With r2SCAN+rVV10+SOC, we obtain for substitutional Cl on the Se site in ordered ScSe0.5S0.5 in P63/mmc, hexagonal (substitution level 1/8) an electronic density of states near the Fermi level (within about 0.4 eV) of 0.413 states/eV per atom.
Calculations on a neutral Ca antisite on the Ga site in GaCu3Ca2 in P63/mmc, hexagonal (36 atoms per supercell) with HSE06 hybrid DFT yield an electronic density of states near the Fermi level (within about 0.4 eV) of 0.393 states/eV per atom.
Calculations on ZrCo2Si2 in I4/mmm, tetragonal with DFT (PBEsol) yield an electronic density of states near the Fermi level (within about 0.4 eV) of 0.569 states/eV per atom.
With HSE03, we obtain for ordered Hf0.125Ti0.875N in Cmmm, orthorhombic an electronic density of states near the Fermi level (within about 0.4 eV) of 0.355 states/eV per atom.
Calculations on a neutral Pt antisite on the Ta site in Pt6VTa in P4/mmm, tetragonal (32 atoms per supercell) with DFT (PBEsol) yield an electronic density of states near the Fermi level (within about 0.4 eV) of 0.824 states/eV per atom, a spin polarization around the Fermi energy of 47.63 %, a total magnetization of the cell of 4.39 Bohr magnetons and a highest spin moment of any atom of 1.585 Bohr magnetons.
With SCAN, we obtain for Al3MnY in Pm-3m, cubic an electronic density of states near the Fermi level (within about 0.4 eV) of 0.345 states/eV per atom.
With GAM, we obtain for AlNi6Te2 in Cm, monoclinic an electronic density of states near the Fermi level (within about 0.4 eV) of 0.750 states/eV per atom.
With SOGGA, we obtain for Al8Ni2Rh4RuIr in Imm2, orthorhombic an electronic density of states near the Fermi level (within about 0.4 eV) of 0.379 states/eV per atom.
With r2SCAN meta-GGA, we obtain for ZrS in P4/nmm, tetragonal an electronic density of states near the Fermi level (within about 0.4 eV) of 0.586 states/eV per atom.
Calculations on a neutral Se monovacancy (site 7 of 8) in MoWNb2Se8 in P1, triclinic (24 atoms per supercell) with r2SCAN+rVV10 (remark: doubtful: the average over energy may be far from the value at the Fermi level itself, and can even change the other way) yield an electronic density of states near the Fermi level (within about 0.4 eV) of 0.342 states/eV per atom.
Calculations on substitutional In on the Nb site in NbFeF6 in Fm-3m, cubic (substitution level 1/4) with r2SCAN meta-GGA (remark: doubtful: the run may have ended in a false, metastable or unconverged electronic or spin state) yield an electronic density of states near the Fermi level (within about 0.4 eV) of 0.342 states/eV per atom and a spin polarization around the Fermi energy of -99.71 %.
With BEEF-vdW, we obtain for La7Bi3N2 in Cmmm an electronic density of states near the Fermi level (within about 0.4 eV) of 0.911 states/eV per atom.
Calculations on a neutral Hf monovacancy in Ti2Hf2C3N in R-3m, rhombohedral (32 atoms per supercell) with rev-vdW-DF2 yield an electronic density of states near the Fermi level (within about 0.4 eV) of 0.268 states/eV per atom.
With mBEEF, we obtain for a neutral Ga interstitial in Ga2Sn2Bi in I4/mmm (25-atom cell) an electronic density of states near the Fermi level (within about 0.4 eV) of 0.452 states/eV per atom.
Calculations on substitutional Mn on the Ta site (site 2 of 3) in RhTa5 in P4/mmm, tetragonal (substitution level 1/20) with r2SCAN meta-GGA yield an electronic density of states near the Fermi level (within about 0.4 eV) of 0.816 states/eV per atom, a spin polarization around the Fermi energy of 6.63 %, a total magnetization of the cell of 3.878 Bohr magnetons and a highest spin moment of any atom of 3.841 Bohr magnetons.
Calculations on Fe3Co5 in R-3m with r2SCAN meta-GGA yield an electronic density of states near the Fermi level (within about 0.4 eV) of 0.664 states/eV per atom, a spin polarization around the Fermi energy of -59.52 % and a highest spin moment of any atom of 3.061 Bohr magnetons.
With r2SCAN+SOC, we obtain for a neutral Cu vacancy in Sc2IrCu in Fm-3m (32-atom cell) an electronic density of states near the Fermi level (within about 0.4 eV) of 0.553 states/eV per atom.
With r2SCAN meta-GGA, we obtain for substitutional Ag on the Pd site (next to 6 Cu and 8 Pd) in GaCu4Pd7 in P-3m1, trigonal (substitution level 1/21) (remark: doubtful: the average over energy may be far from the value at the Fermi level itself, and can even change the other way) an electronic density of states near the Fermi level (within about 0.4 eV) of 0.468 states/eV per atom.
Calculations on AgSrBaB2S6 in Cm, monoclinic with WC yield an electronic density of states near the Fermi level (within about 0.4 eV) of 0.145 states/eV per atom.
With r2SCAN meta-GGA, we obtain for a neutral Al antisite on the Cu site (next to 8 Al and 3 Cu) in Al9Cu4Ni2 in P-3m1, trigonal (45 atoms per supercell) an electronic density of states near the Fermi level (within about 0.4 eV) of 0.256 states/eV per atom.
With SOGGA11, we obtain for substitutional Pb on the Ru site in Ru2B3 in P63/mmc, hexagonal (substitution level 1/16) an electronic density of states near the Fermi level (within about 0.4 eV) of 0.284 states/eV per atom.
Calculations on the neutral H interstitial in AlSi2O6 in C222, orthorhombic (36 atoms per supercell) with DFT (PBEsol) yield an electronic density of states near the Fermi level (within about 0.4 eV) of 0.528 states/eV per atom.
Calculations on NiCoPd2Sb8 in P-1, triclinic with GAM yield an electronic density of states near the Fermi level (within about 0.4 eV) of 0.519 states/eV per atom and an energy relative to the composition-weighted average of PdNiSb4 and PdCoSb4 in their P21/c forms of -0.054 meV atom⁻¹.
With DFT (PBEsol), we obtain for a neutral S vacancy in Pd3In2S2 in R-3m (28-atom cell) an electronic density of states near the Fermi level (within about 0.4 eV) of 0.452 states/eV per atom.
With r2SCAN meta-GGA, we obtain for a neutral Sc antisite on the In site (site 2 of 2) in In3NiSc4 in P4/mmm, tetragonal (32 atoms per supercell) an electronic density of states near the Fermi level (within about 0.4 eV) of 0.569 states/eV per atom, a spin polarization around the Fermi energy of 23.03 %, a total magnetization of the cell of 4.544 Bohr magnetons and a highest spin moment of any atom of 0.490 Bohr magnetons.
Calculations on neutral interstitial P in Sc8P3Te3S in R-3m, rhombohedral (30 atoms per supercell) with HSE12 yield an electronic density of states near the Fermi level (within about 0.4 eV) of 0.333 states/eV per atom.
Calculations on NbHf2Sb in P4/mmm, tetragonal with BLYP yield an electronic density of states near the Fermi level (within about 0.4 eV) of 0.708 states/eV per atom.
Calculations on MoWSiGe3 in Cm, monoclinic with r2SCAN meta-GGA yield an electronic density of states near the Fermi level (within about 0.4 eV) of 0.175 states/eV per atom.
Calculations on Ni5AlSeS in Cmcm with rev-vdW-DF2 yield an electronic density of states near the Fermi level (within about 0.4 eV) of 0.572 states/eV per atom and an energy relative to the composition-weighted average of Ni5AlSe2 and Ni5AlS2 in their I4/mmm forms of -0.776 meV atom⁻¹.
Calculations on substitutional Cl on the P site in Y8GeP3Se4 in R-3m, rhombohedral (substitution level 1/6) with r2SCAN meta-GGA yield an electronic density of states near the Fermi level (within about 0.4 eV) of 0.325 states/eV per atom.
With DFT (PBEsol), we obtain for substitutional Re on the Si site in C54 TiSi2 in Fddd, orthorhombic (substitution level 1/24) an electronic density of states near the Fermi level (within about 0.4 eV) of 0.406 states/eV per atom.
With HISS, we obtain for Ni6PdFe in P-6m2, hexagonal an electronic density of states near the Fermi level (within about 0.4 eV) of 0.230 states/eV per atom, a spin polarization around the Fermi energy of -24.51 % and a highest spin moment of any atom of 3.423 Bohr magnetons.